| formula | space group | functional | hyperbolic window width [eV] | interband ε$_{2}$ averaged over 800–2500 nm |
|---|---|---|---|---|
| Ca$_{2}$NiRhGa | Imm2, #44 | r2SCAN | 0.00 | 22 |
| MgRh$_{3}$ | Imm2, #44 | r2SCAN | 0.00 | 65 |
| La$_{2}$PdAg$_{3}$ | Pmm2, #25 | r2SCAN | 0.00 | 35 |
| La$_{8}$As$_{3}$NSe$_{4}$ | R-3m, #166 | r²SCAN+rVV10 | 0.00 | 6.9 |
| BaAg2Zn4 | I4/mmm | r2SCAN | 0.00 | 37 |
| Li$_{3}$Sn$_{2}$ | P2$_{1}$/m, #11 | r2SCAN | 0.25 | 25 |
| CaNi$_{2}$Sb$_{2}$ | C2/m, #12 | r2SCAN | 0.00 | 17 |
| PbSn$_{2}$As$_{2}$ | R-3m, #166 | r²SCAN+rVV10 | 0.00 | 44 |
| Ca$_{2}$Ag$_{3}$Zn$_{2}$ | C2/m, #12 | r2SCAN | 0.00 | 41 |
| SrAg$_{2}$Zn$_{2}$ | P4/nmm, #129 | r2SCAN | 0.00 | 36 |
| Pt4Sb3As | P-6m2 | r2SCAN | 0.00 | 48 |
| SrYCu10 | Pmmm | r2SCAN | 0.00 | 35 |